{"compound": "transition state for conversion of MoO2BrI and HI into MoO2I2 and HBr by homogeneous vapor-phase protonolysis", "system": "singlet PES", "method": "ωB97X-D3(BJ)", "length of the forming H–Br bond [angstrom]": 1.81, "H–Br Mayer bond order (forming bond)": 0.34}